First-principles data

- oxygen vacancy with incorporated fluorine near the interface of amorphous SiO₂ on amorphous InGaZnO₄, model 2, in the amorphous InGaZnO₄, 6.6 Å away from interface 1: HSE (remark: one site in one model; a nearby site is lower; a lower state of another sort isn't counted; a lower structure may be missing; not checked against measurements) E_b (positive if bound) vs. interstitial F 7.0 Å into amorphous InGaZnO₄, E_F at the valence band maximum of amorphous InGaZnO₄ -0.22 eV, binding energy (positive if bound) relative to interstitial F 7.0 Å into the amorphous InGaZnO₄, Fermi level at mid-gap of amorphous InGaZnO₄ 2.86 eV